| formula | system | method | remark | result |
|---|---|---|---|---|
| non-crystalline Ga2O3 | metal atom (of those within 4 Å) whose 1s level changes most at interstitial H (charge +1) | r²SCAN ΔSCF | not checked against measurements; a learned potential made the glass; some sites include a lasting rearrangement of the glass | site-to-site variation (1σ) in the Ga 2p core-level shift across the 16 sites where the atom in question is Ga 0.32 eV |
| low-density a-InGaZnO4 model with ρ = 4.75 g·cm⁻³ | nearest metal to an H on metal at an O vacancy holding two H (charge +2) | LAK ΔSCF on r²SCAN geometries | not checked against measurements; a learned potential made the glass | site-to-site variation (1σ) in the Ga 2p core-level shift across the 6 sites where the atom in question is Ga 0.45 eV |
| amorphous In-Ga-Zn oxide (In:Ga:Zn = 3:1:1) | nearest metal to an H on metal at an O vacancy holding one H (charge +1) | LAK ΔSCF on r²SCAN geometries | not checked against measurements; a learned potential made the glass | site-to-site variation (1σ) in the Ga 2p core-level shift across the 4 sites where the atom in question is Ga 0.25 eV |
| amorphous In-Ga-Zn oxide (In:Ga:Zn = 1:4:1) | metal atom (of those within 4 Å) whose 1s level changes most at an O vacancy (charge +2) | HSE06 ΔSCF on r²SCAN geometries | not checked against measurements; a learned potential made the glass; some sites include a lasting rearrangement of the glass | site-to-site variation (1σ) in the Ga 2p core-level shift across the 6 sites where the atom in question is Ga 0.31 eV |
| a-InGaZnO (In:Ga:Zn = 5:1:6) | nearest metal to an H on metal at an O vacancy holding one H (charge +1) | HSE06 ΔSCF on r²SCAN geometries | not checked against measurements; a learned potential made the glass | site-to-site variation (1σ) in the Ga 2p core-level shift across the 4 sites where the atom in question is Ga 0.20 eV; site-to-site variation (1σ) in the In 3d core-level shift across the 4 sites where the atom in question is In 0.11 eV |
| amorphous Ga-Zn oxide (Ga:Zn = 5:1) | nearest metal to an H on metal at an O vacancy holding one H (charge -1; with two electrons trapped on metals) | r²SCAN ΔSCF | not checked against measurements; a learned potential made the glass; most sites are probably less stable than at charge +1 | site-to-site variation (1σ) in the Ga 2p core-level shift across the 4 sites where the atom in question is Ga 0.23 eV |
| a-InGaZnO (In:Ga:Zn = 2:1:2) | nearest metal to an H on metal at an O vacancy holding one H (charge +1) | LAK ΔSCF on r²SCAN geometries | not checked against measurements; a learned potential made the glass | site-to-site variation (1σ) in the Ga 2p core-level shift across the 6 sites where the atom in question is Ga 0.12 eV |
| non-crystalline In-Ga oxide of metal composition In:Ga = 1:1 | metal with a share of the trapped electrons at interstitial H (charge -1; with two electrons trapped on metals) | r²SCAN ΔSCF | not checked against measurements; a learned potential made the glass; some sites may ionize in a larger cell; most sites include a lasting rearrangement of the glass; most sites are probably less stable than at charge +1 | site-to-site variation (1σ) in the Ga 2p core-level shift across the 6 sites where the atom in question is Ga 0.34 eV |